Si0.5Ge0.5(100)-(2×1), with one H on each dimer atom, etch step (*Ge)(*GeH)(*Si)SiH + HCl(g) → (*GeH)(*Si)SiHCl + *GeH (HCl breaking the Si-Ge back bond), at the Si that starts bonded to H at 1.49, Si at 2.36, Ge at 2.40 and Ge at 2.45 Å, whose 2.40 Å bond breaks, 1.22 nm² cell; transition-state theory on r²SCAN+rVV10 (remark: this method missed its lab check on barriers; a lower path may exist; one random arrangement of the alloy); log10 reaction rate (s⁻¹ per free site, from gas, 1 Torr, 25 °C) -16.1; log10 reaction rate (s⁻¹ per free site, from gas, 1 Torr, 250 °C) -7.8; log10 reaction rate (s⁻¹ per free site, from gas, 1 Torr, 600 °C) -3.3; log10 of the forward rate constant (s⁻¹) at 25 °C, starting from the adsorbed reactant -10.0; log10 of the forward rate constant (s⁻¹) at 250 °C, starting from the adsorbed reactant -0.6
Si(110), with one H on each top Si atom, etch step (*Si)(*SiH)2SiF + HCl(g) → (*SiH)2SiClF + *SiH (HCl breaking the Si-Si back bond), 1.25 nm² cell; transition-state theory on RPBE//r²SCAN+rVV10 (remark: r2SCAN+rVV10 missed its lab check on barriers); log10 reaction rate (s⁻¹ per free site, from gas, 1 Torr, 25 °C) -36.1; log10 reaction rate (s⁻¹ per free site, from gas, 1 Torr, 250 °C) -19.3; log10 reaction rate (s⁻¹ per free site, from gas, 1 Torr, 600 °C) -10.3
clean (010) surface of orthorhombic NiSi (Pnma setting with b < a and b < c), etch step HCl(g) → Cl (on 2 Ni) + H (on 1 Si) (HCl breaking its H-Cl bond), 1.13 nm² cell; transition-state theory on RPBE//r²SCAN+rVV10 (remark: not checked against measurements; the surface is metastable, as it has a lower form); log10 of the rate per empty site in s⁻¹ for gas-phase reactant at 1 Torr crossing the barrier at 600 °C 2.3
amorphous Al2O3 with 7.2 F per nm², ligand transfer F* + HCl → Cl* + HF, which hands Cl to a top Al atom (originally bonded to 2 O and 2 F), 1.11 nm² cell; transition-state theory on RPBE//r²SCAN+rVV10 (remark: r2SCAN+rVV10 missed its lab check on barriers; a lower path may exist; one patch of a glass that a learned potential made; the barrier may be largely the molecule's release from another site; the products lie above the transition state; the surface is metastable, as it has a lower form); log10 of the rate per empty site in s⁻¹ for gas-phase reactant at 1 Torr crossing the barrier at 150 °C -2.7; log10 of the rate per empty site in s⁻¹ for gas-phase reactant at 1 Torr crossing the barrier at 250 °C -1.7; log10 of the rate per empty site in s⁻¹ for gas-phase reactant at 1 Torr crossing the barrier at 350 °C -1.0; base-10 logarithm of the forward rate constant in s⁻¹ at 150 °C, with the adsorbed state as the initial state 5.4; base-10 logarithm of the forward rate constant in s⁻¹ at 250 °C, with the adsorbed state as the initial state 6.7
Ge(110), with one H on each top Ge atom, etch step (*Ge)(*GeH)2GeH + MeOH(g) → (*Ge)(*GeH)2Ge(OCH3) + H2(g) (MeOH replacing H), 1.36 nm² cell; transition-state theory on rev-vdW-DF2//r²SCAN+rVV10 (remark: r2SCAN+rVV10 missed its lab check on barriers); log10 reaction rate (s⁻¹ per free site, from gas, 1 Torr, 25 °C) -19.5; log10 reaction rate (s⁻¹ per free site, from gas, 1 Torr, 250 °C) -10.1; log10 reaction rate (s⁻¹ per free site, from gas, 1 Torr, 600 °C) -5.0; log10 of the forward rate constant (s⁻¹) at 25 °C, starting from the adsorbed reactant -12.8; log10 of the forward rate constant (s⁻¹) at 250 °C, starting from the adsorbed reactant -2.4
H-covered 4H-SiC(000-1) with bilayer steps, reaction AlCH3(g) + H* → AlH(CH3)* (insertion in a surface bond) at a surface Si atom at a step's edge, 2.62 nm² cell; transition-state theory on HSE06-D3(BJ)//r²SCAN+rVV10 (remark: not checked against measurements); base-10 logarithm of the per-site rate (s⁻¹, per free site) of barrier crossing from the gas at 1 Torr and 1100 °C 0.1; base-10 logarithm of the per-site rate (s⁻¹, per free site) of barrier crossing from the gas at 1 Torr and 1350 °C 0.6; base-10 logarithm of the per-site rate (s⁻¹, per free site) of barrier crossing from the gas at 1 Torr and 1600 °C 0.9; base-10 logarithm of the rate constant (s⁻¹) at 1100 °C, with the adsorbed state as the initial state 7.4; base-10 logarithm of the rate constant (s⁻¹) at 1350 °C, with the adsorbed state as the initial state 8.1; base-10 logarithm of the rate constant (s⁻¹) at 1600 °C, with the adsorbed state as the initial state 8.7
fluorine-covered α-cristobalite SiO2(101) at 4.9 F atoms/nm², etch step (*O)SiF3 + HCl(g) → *OH + SiClF3(g) (HCl breaking the last Si-O back bond; once the site has reacted with 2 HF), 1.63 nm² cell; transition-state theory on HSE06-D3(BJ)//r²SCAN+rVV10 (remark: r2SCAN+rVV10 missed its lab check on barriers); log10 reaction rate (s⁻¹ per free site, from gas, 1 Torr, 25 °C) -16.7; log10 reaction rate (s⁻¹ per free site, from gas, 1 Torr, 250 °C) -8.8; log10 reaction rate (s⁻¹ per free site, from gas, 1 Torr, 600 °C) -4.5; log10 of the forward rate constant (s⁻¹) at 25 °C, starting from the adsorbed reactant -11.1; log10 of the forward rate constant (s⁻¹) at 250 °C, starting from the adsorbed reactant -1.6
clean α-MoO3(010), etch step ClF3(g) → ClF2 (on 1 O) + F (on 1 Mo) (ClF3 breaking its Cl-F bond), 1.29 nm² cell; transition-state theory on r²SCAN+rVV10 (remark: not checked against measurements; the slab may be too thin); log10 of the rate per empty site in s⁻¹ for gas-phase reactant at 1 Torr crossing the barrier at 25 °C -2.8; log10 of the rate per empty site in s⁻¹ for gas-phase reactant at 1 Torr crossing the barrier at 250 °C -1.5; log10 of the rate per empty site in s⁻¹ for gas-phase reactant at 1 Torr crossing the barrier at 600 °C -0.6; base-10 logarithm of the forward rate constant in s⁻¹ at 25 °C, with the adsorbed state as the initial state 2.5; base-10 logarithm of the forward rate constant in s⁻¹ at 250 °C, with the adsorbed state as the initial state 6.3; base-10 logarithm of the forward rate constant in s⁻¹ at 600 °C, with the adsorbed state as the initial state 8.3
fluorinated w-ZnO(10-10) (11.9 F/nm²), ligand transfer F* + SOCl2 → Cl* + SOFCl, which hands Cl to a top Zn atom (originally bonded to 4 F and 1 O), 1.34 nm² cell; transition-state theory on RPBE//r²SCAN+rVV10 (remark: r2SCAN+rVV10 missed its lab check on barriers; the products lie above the transition state; the surface is metastable, as it has a lower form); log10 of the rate per empty site in s⁻¹ for gas-phase reactant at 1 Torr crossing the barrier at 150 °C -20.3; log10 of the rate per empty site in s⁻¹ for gas-phase reactant at 1 Torr crossing the barrier at 250 °C -16.4; log10 of the rate per empty site in s⁻¹ for gas-phase reactant at 1 Torr crossing the barrier at 350 °C -13.6
GaN (10-10) surface, otherwise clean, reaction NH3(g) + CH3* → NH2* + CH4(g) (exchange with a surface group; the molecule's H atom bonds to the surface group's C atom, and the rest of the molecule stays on the surface) at a surface Al atom next to N, a neighbouring N bears H, 1.32 nm² cell; transition-state theory on HSE06-D3(BJ)//r²SCAN+rVV10 (remark: not checked against measurements); base-10 logarithm of the per-site rate (s⁻¹, per free site) of barrier crossing from the gas at 1 Torr and 700 °C 3.2; base-10 logarithm of the per-site rate (s⁻¹, per free site) of barrier crossing from the gas at 1 Torr and 900 °C 3.0; base-10 logarithm of the per-site rate (s⁻¹, per free site) of barrier crossing from the gas at 1 Torr and 1100 °C 2.9; base-10 logarithm of the rate constant (s⁻¹) at 700 °C, with the adsorbed state as the initial state 6.4; base-10 logarithm of the rate constant (s⁻¹) at 900 °C, with the adsorbed state as the initial state 7.5; base-10 logarithm of the rate constant (s⁻¹) at 1100 °C, with the adsorbed state as the initial state 8.3
(0001) face of beta-Si3N4 carrying 6.0 NH2 and 6.0 NH groups per square nanometer, etch step (*N)2(*NH)SiF + HF(g) → (*N)2SiF2···*NH2 (HF adding across the Si-N back bond (to *NH); biaxially strained by -2%), 1.44 nm² cell; transition-state theory on RPBE//r²SCAN+rVV10 (remark: r2SCAN+rVV10 missed its lab check on barriers; a lower path may exist); log10 reaction rate (s⁻¹ per free site, from gas, 1 Torr, 25 °C) -21.2; log10 reaction rate (s⁻¹ per free site, from gas, 1 Torr, 250 °C) -11.1; log10 reaction rate (s⁻¹ per free site, from gas, 1 Torr, 600 °C) -5.7; log10 of the forward rate constant (s⁻¹) at 25 °C, starting from the adsorbed reactant -14.8; log10 of the forward rate constant (s⁻¹) at 250 °C, starting from the adsorbed reactant -3.4
clean GaAs(111)B-2×2, reaction In(CH3)3(g) → In(CH3)2* + CH3* (dissociative adsorption) at two atoms of one trimer (bare As and bare As), 1.66 nm² cell; transition-state theory on r²SCAN+rVV10 (remark: this method missed its lab check on barriers); base-10 logarithm of the per-site rate (s⁻¹, per free site) of barrier crossing from the gas at 1 Torr and 400 °C -4.7; base-10 logarithm of the per-site rate (s⁻¹, per free site) of barrier crossing from the gas at 1 Torr and 550 °C -3.7; base-10 logarithm of the per-site rate (s⁻¹, per free site) of barrier crossing from the gas at 1 Torr and 700 °C -3.0; base-10 logarithm of the rate constant (s⁻¹) at 400 °C, with the adsorbed state as the initial state 3.3; base-10 logarithm of the rate constant (s⁻¹) at 550 °C, with the adsorbed state as the initial state 5.0; base-10 logarithm of the rate constant (s⁻¹) at 700 °C, with the adsorbed state as the initial state 6.1
InGaZnO4 (amorphous, clean surface), etch step CF4(g) → CF3 (on 1 O) + F (on 1 Ga and 1 Zn) (CF4 breaking its C-F bond), 1.16 nm² cell; transition-state theory on rev-vdW-DF2//r²SCAN+rVV10 (remark: not checked against measurements; one patch of a glass that a learned potential made); log10 reaction rate (s⁻¹ per free site, from gas, 1 Torr, 25 °C) -27.4; log10 reaction rate (s⁻¹ per free site, from gas, 1 Torr, 250 °C) -14.6; log10 reaction rate (s⁻¹ per free site, from gas, 1 Torr, 600 °C) -7.6; log10 of the forward rate constant (s⁻¹) at 25 °C, starting from the adsorbed reactant -21.3; log10 of the forward rate constant (s⁻¹) at 250 °C, starting from the adsorbed reactant -6.9; log10 of the forward rate constant (s⁻¹) at 600 °C, starting from the adsorbed reactant 0.7
GaN (10-10) surface, otherwise clean, reaction NH3(g) + H* → NH2* + H2(g) (exchange with a surface group; the molecule's H atom bonds to the surface group's H atom, and the rest of the molecule stays on the surface) at a surface Ga atom, 1.32 nm² cell; transition-state theory on ωB97M-V//r²SCAN+rVV10 (remark: not checked against measurements); base-10 logarithm of the per-site rate (s⁻¹, per free site) of barrier crossing from the gas at 1 Torr and 700 °C 2.3; base-10 logarithm of the per-site rate (s⁻¹, per free site) of barrier crossing from the gas at 1 Torr and 900 °C 2.5; base-10 logarithm of the per-site rate (s⁻¹, per free site) of barrier crossing from the gas at 1 Torr and 1100 °C 2.8; base-10 logarithm of the rate constant (s⁻¹) at 700 °C, with the adsorbed state as the initial state 4.9; base-10 logarithm of the rate constant (s⁻¹) at 900 °C, with the adsorbed state as the initial state 6.5; base-10 logarithm of the rate constant (s⁻¹) at 1100 °C, with the adsorbed state as the initial state 7.7
β-ZrF4(-111) surface, ligand transfer F* + HCl → Cl* + HF, which hands Cl to a top Zr atom (originally bonded to 6 F), 1.80 nm² cell; transition-state theory on r²SCAN+rVV10 (remark: this method missed its lab check on barriers; the products lie above the transition state); log10 of the rate per empty site in s⁻¹ for gas-phase reactant at 1 Torr crossing the barrier at 150 °C 1.0; log10 of the rate per empty site in s⁻¹ for gas-phase reactant at 1 Torr crossing the barrier at 250 °C 1.2; log10 of the rate per empty site in s⁻¹ for gas-phase reactant at 1 Torr crossing the barrier at 350 °C 1.4; base-10 logarithm of the forward rate constant in s⁻¹ at 150 °C, with the adsorbed state as the initial state 6.0; base-10 logarithm of the forward rate constant in s⁻¹ at 250 °C, with the adsorbed state as the initial state 7.1; base-10 logarithm of the forward rate constant in s⁻¹ at 350 °C, with the adsorbed state as the initial state 7.8
Cl-terminated m-HfO2(-111) (9.2 Cl nm⁻²), ligand transfer Cl* + HCOOH → HCOO* + HCl, which hands HCOO to a top Hf atom (originally bonded to 4 O and 3 Cl), 1.31 nm² cell; transition-state theory on RPBE//r²SCAN+rVV10 (remark: r2SCAN+rVV10 missed its lab check on barriers; a lower path may exist; includes the strain of a crowded layer); log10 of the rate per empty site in s⁻¹ for gas-phase reactant at 1 Torr crossing the barrier at 150 °C -13.2; log10 of the rate per empty site in s⁻¹ for gas-phase reactant at 1 Torr crossing the barrier at 250 °C -10.6; log10 of the rate per empty site in s⁻¹ for gas-phase reactant at 1 Torr crossing the barrier at 350 °C -8.7
H:In0.5Ga0.5P(001)-2×2, reaction Al(CH3)3(g) + H* → Al(CH3)2* + CH4(g) (exchange with a surface group; the molecule's C atom bonds to the surface group's H atom, and the rest of the molecule stays on the surface) at a surface P atom, one H on each dimer, 1.28 nm² cell; transition-state theory on HSE06-D3(BJ)//r²SCAN+rVV10 (remark: not checked against measurements; one random arrangement of the alloy); base-10 logarithm of the per-site rate (s⁻¹, per free site) of barrier crossing from the gas at 1 Torr and 400 °C 3.7; base-10 logarithm of the per-site rate (s⁻¹, per free site) of barrier crossing from the gas at 1 Torr and 550 °C 3.2; base-10 logarithm of the per-site rate (s⁻¹, per free site) of barrier crossing from the gas at 1 Torr and 700 °C 2.8; base-10 logarithm of the rate constant (s⁻¹) at 400 °C, with the adsorbed state as the initial state 7.0; base-10 logarithm of the rate constant (s⁻¹) at 550 °C, with the adsorbed state as the initial state 8.1; base-10 logarithm of the rate constant (s⁻¹) at 700 °C, with the adsorbed state as the initial state 8.9
bare monoclinic WO3(001), etch step CH3F(g) → CH3 (on 1 O) + F (on 1 W) (CH3F breaking its C-F bond), 1.08 nm² cell; transition-state theory on RPBE//r²SCAN+rVV10 (remark: not checked against measurements); log10 of the rate per empty site in s⁻¹ for gas-phase reactant at 1 Torr crossing the barrier at 25 °C -33.1; log10 of the rate per empty site in s⁻¹ for gas-phase reactant at 1 Torr crossing the barrier at 250 °C -18.5; log10 of the rate per empty site in s⁻¹ for gas-phase reactant at 1 Torr crossing the barrier at 600 °C -10.5